Task: estimate the optB86b-vdW result for a bilayer of α-In2Se3-type In2Te3 (fourfold side down) on α-In2Se3-type In2Te3 (fourfold side up) midway between AcBbA BaAcB and AcBbA CbBaC stacking (atomic planes listed from the bottom, A/B/C for anions and a/b/c for cations) (remark: not checked against measurements; a layer's own planes begin to slip between the stable stackings; sensitive to the choice of valence shells).
Answer: energy relative to AcBbA BaAcB stacking 20.03 meV per unit cell